Calculated properties

When MgS8Zr4 [#12] is calculated with DFT-r2SCAN, the magnesium electric field gradient (Vzz) is -0.62 ×10²¹ V/m², the Mg-site field-gradient asymmetry parameter is 0.01, the magnitude of CQ(Mg) is 2.97 MHz and the highest Mg NQR frequency is 0.892 MHz.
When Co3La4O9 [#62] is calculated with r2SCAN+U, the formation enthalpy is -2.80 eV atom⁻¹.
When Cs5PaF9 [Cmc21] is calculated with DFT-r2SCAN, the average net Bader charge per Cs atom is 0.91 e, the average net Bader charge per Pa atom is 2.92 e and the average net Bader charge per F atom is -0.83 e.
We ran DFT-r2SCAN on 121Sb Mössbauer spectroscopy of IrSbSc [#216] and found that its antimony isomer shift referenced to InSb is 2.18 mm/s and its quadrupole coupling eQV_zz at the Sb site is 0.00 mm/s.
We ran DFT-r2SCAN on Tb3Rh3Ga8 [Immm] and found that its N_5d(EF) of Tb in states/(eV·Tb atom) is 0.59, its N_4d(EF) of Rh in states/(eV·Rh atom) is 0.71, its N_4s(EF) of Ga in states/(eV·Ga atom) is 0.030 and its N_4p(EF) of Ga in states/(eV·Ga atom) is 0.34.
We ran r2SCAN+rVV10 on Cs2I4Zn [#62] and found that its hydrostatic pressure coefficient of the energy gap is 26.9 meV/GPa, its calculated band gap volume deformation potential is -0.32 eV, its calculated direct band gap deformation potential ∂Eg,dir/∂ln V is -0.32 eV and its K is 12.0 GPa.
When La3Pd2Zn4 [#12] is calculated with DFT-r2SCAN, the shortest Zn–Zn bond length is 2.57 Å, the dNN(Pd–Zn) is 2.61 Å and the dNN(La–Pd) is 3.17 Å.
We ran DFT-r2SCAN on PdAg2Au3 [Fddd] and found that its intraband plasma frequency is 6.51 eV, its root-mean-square Fermi velocity is 10.1 ×10⁵ m/s, its ρ0 × λ is 12.1 ×10⁻¹⁶ Ω m², its smallest intraband plasma frequency is 6.11 eV, its maximum plasma frequency is 7.00 eV and its ρλ product along the best axis is 10.8 ×10⁻¹⁶ Ω m².
When C16H20CoN14S2 [#2] is calculated with r2SCAN+rVV10 shifted to the HSE06 gap, the static refractive index n(0) is 1.68, the high-frequency dielectric constant is 2.82, the real refractive index (589 nm) is 1.70, the long-wavelength Δn is 0.189, the 589 nm birefringence is 0.205 and the Abbe number is 45.
We ran DFT-r2SCAN on RuSn2 [#140] and found that its ρ × λ (worst axis) is 13.7 ×10⁻¹⁶ Ω m².
We ran r2SCAN+rVV10 on C6H4AgNO2 [#14] and found that its average net Bader charge per Ag atom is 0.65 e, its average net Bader charge per C atom is 0.45 e, its average net Bader charge per O atom is -1.24 e, its average net Bader charge per N atom is -1.31 e and its average net Bader charge per H atom is 0.10 e.
When Al3Ge2La3Mn [#189] is calculated with DFT-r2SCAN, the ρ × λ (worst axis) is 44.8 ×10⁻¹⁶ Ω m².